hybrid DFT (HSE06) run on orthorhombic SrCdZn2Sn in Imm2 finished: calculated band gap = 0.0 eV
DFT (r2SCAN) run on In4AlP4As in Imm2, +3% biaxial strain in the (010) plane, other dimensions held finished: calculated band gap = 0.8 eV
hybrid DFT (HSE06) run on orthorhombic K2Au2Se3S in Amm2, using the Rb2Au2Se3S cell parameters finished: calculated band gap = 1.9 eV
DFT (r2SCAN) run on RbPbI3 in I4/mcm, on the lattice of CsPbI3 finished: calculated band gap = 1.9 eV
hybrid DFT (HSE06) run on trigonal Ba2Ni2Pt in P-3m1 finished: calculated band gap = 0.0 eV
WC run on perovskite potassium tantalate, +0.5% uniaxial strain parallel to [110] finished: calculated band gap = 2.1 eV [measured: unstrained KTaO3 (perovskite, Pm-3m): band gap 3.6 eV]
HSE06+D3(BJ) run on monoclinic Mo2S2SeTe in Cm, biaxially strained by -2% in the (100) plane finished: calculated band gap = 1.0 eV
SCAN+rVV10 run on monoclinic VWS2Se2 in Cm finished: calculated band gap = 0.0 eV
DFT (r2SCAN) run on monoclinic In2SbP in Cm (remark: doubtful: the gap is so narrow that the bands may be crossed or inverted) finished: calculated band gap = 0.1 eV
hybrid DFT (HSE06) run on GaBP2 in P3m1, +3% biaxial strain in the (0001) plane, other dimensions held finished: calculated band gap = 1.0 eV
DFT (r2SCAN) run on CdBe3S3Se in Pmm2, +1.5% uniaxial strain along [100] finished: calculated band gap = 3.1 eV
OFR2 run on orthorhombic cobalt monosilicide (CoSi) in Pnma, +1% uniaxial strain parallel to [010] finished: calculated band gap = 0.0 eV